Simulation summary

## Tl2TiF6 (space group P-3m1), (11-20) surface, 5.9 Å film
PBEsol+U results
electron affinity χ: 3.12 eV

## titanium osmium phosphide TiOsP (space group P31m), neutral He at an interstitial site, 27-atom cell, chemical potentials of the pure elements
r²SCAN results
ΔE$_{f}$: 3.19 eV

## ordered Mg$_{0.5}$Zn$_{0.5}$Se$_{0.25}$Te$_{0.75}$ (space group Pmm2)
WC results
electron band mass: 0.13 mₑ

## intermetallic PtNi$_{3}$Al$_{4}$ (space group P4/mmm)
WC results
remark: doubtful: it includes the strain energy of another functional's geometry
formation enthalpy: -0.74 eV/atom

## cesium titanium fluoride Cs$_{2}$TiF$_{6}$ (space group P$\bar{3}$m1), O at the F position, 8.33% O substitution
GGA-PBEsol results
remark: doubtful
length of lattice vector a: 6.188 Å
unit cell dimension c: 4.991 Å

## intermetallic NiAl$_{5}$ (space group P2/m)
r²SCAN results
length of lattice vector a: 4.733 Å
length of lattice vector b: 2.803 Å
unit cell dimension c: 6.554 Å

## fluorite-type CoSi$_{2}$, neutral vacant Si site, 24-atom supercell
GGA-PBE results
density of states within about 0.4 eV of the Fermi energy: 0.457 states/eV per atom

## ZrN (space group I4/mmm), neutral H interstitial, under +3% of biaxial strain in the (001) plane, 32-atom cell
GGA-PBE results
largest displacement of a host atom: 0.155 Å